Computed values

According to DFT-r2SCAN, Al2InGa3N3As3 (P31m) (on the lattice of Al2InGa3N3P3) has a nearest-neighbor distance averaged over all atoms of 2.067 Å and an average distance from the As site to its 4 nearest neighbors of 2.341 Å.
According to DFT-PBE, spinel CuIr₂S₄ (-4.5% biaxial strain in (001), no Poisson relaxation) has a nearest-neighbor distance averaged over all atoms of 2.251 Å, a shortest S–neighbor distance in the first coordination shell of 2.219 Å and a longest S bond length in the first coordination shell of 2.344 Å.
At the DFT-PBEsol level, TeMoO6 (P4/mmm) (on the lattice of WMoO6) shows a nearest-neighbor distance averaged over all atoms of 1.895 Å and an average distance from the Te site to its 6 nearest neighbors of 1.904 Å.
According to DFT-PBE, Hf3ZrO8 (P-42m) (+1% uniaxial strain along [001], other dimensions held) has a nearest-neighbor distance averaged over all atoms of 2.060 Å, a shortest O–neighbor distance in the first coordination shell of 2.054 Å and a longest O bond length in the first coordination shell of 2.081 Å.
At the DFT-r2SCAN level, NbRh (Pmma) (sheared by +1.5% between the [010] and [100] axes) shows a nearest-neighbor distance averaged over all atoms of 2.724 Å, a shortest Nb–neighbor distance in the first coordination shell of 2.724 Å and a longest Nb bond length in the first coordination shell of 3.011 Å.
According to DFT-PBEsol, Au₁₀InBi (C2) (-1.5% biaxial strain in (100), no Poisson relaxation) has a nearest-neighbor distance averaged over all atoms of 2.848 Å, a shortest In–neighbor distance in the first coordination shell of 2.852 Å and a longest In bond length in the first coordination shell of 2.958 Å.
According to DFT-r2SCAN, CaZrO₃ (calcium zirconium trioxide) (Pnma) (lattice fixed to that of CrZrO₃) has a nearest-neighbor distance averaged over all atoms of 2.042 Å and an average distance from the Ca site to its 4 nearest neighbors of 2.119 Å.
According to DFT-PBE, In₂Al₃BN₆ (P3m1) (lattice fixed to that of Ga₂Al₃BN₆) has a nearest-neighbor distance averaged over all atoms of 1.806 Å and an average distance from the In site to its 4 nearest neighbors of 2.023 Å.
At the DFT-PBEsol level, HfZrSi₂O₈ (I4̄) (uniaxial ε_[001] = +2%, ε⊥ = 0) shows a nearest-neighbor distance averaged over all atoms of 1.741 Å, a shortest Si–neighbor distance in the first coordination shell of 1.663 Å and a longest Si bond length in the first coordination shell of 1.663 Å.
At the DFT-PBEsol level, TaMn₆Al₃As₃ (P6̄m2) (-3.6% biaxial strain in (0001), no Poisson relaxation) shows a nearest-neighbor distance averaged over all atoms of 2.454 Å, a shortest Ta–neighbor distance in the first coordination shell of 2.707 Å and a longest Ta bond length in the first coordination shell of 3.124 Å.
According to DFT-PBEsol, AlNb₃ (Fm3̄m) (lattice fixed to that of AlW₃) has a nearest-neighbor distance averaged over all atoms of 2.713 Å and an average distance from the Nb site to its 8 nearest neighbors of 2.713 Å.
At the DFT-PBEsol level, Sr₃ReH₇ (P6₃/mmc) (uniaxial ε_[0001] = +3%, ε⊥ = 0) shows a nearest-neighbor distance averaged over all atoms of 2.059 Å, a shortest H–neighbor distance in the first coordination shell of 1.796 Å and a longest H bond length in the first coordination shell of 2.475 Å.
At the DFT-PBEsol level, a sheet of NiO (nickelous oxide) shows a nearest-neighbor distance averaged over all atoms of 1.885 Å, a separation of the outermost nuclei along the surface normal of 0.000 Å, a lattice parameter a of 2.666 Å and an average distance from the Ni site to its 4 nearest neighbors of 1.885 Å.
According to DFT-PBEsol, YSc2In3N6 (P3m1) (+2% biaxial strain in the (0001) plane, other dimensions held) has a nearest-neighbor distance averaged over all atoms of 2.335 Å, a shortest Sc–neighbor distance in the first coordination shell of 2.288 Å and a longest Sc bond length in the first coordination shell of 2.323 Å.
At the DFT-PBE level, Ni₄GeSi₃ (Pm) (sheared by +1.5% between the [100] and [001] axes) shows a nearest-neighbor distance averaged over all atoms of 2.305 Å, a shortest Si–neighbor distance in the first coordination shell of 2.278 Å and a longest Si bond length in the first coordination shell of 2.751 Å.
According to DFT-PBE, AuHgPb₈ (C222) (lattice fixed to that of AuHgSn₈) has a nearest-neighbor distance averaged over all atoms of 2.926 Å and an average distance from the Pb site to its 4 nearest neighbors of 3.047 Å.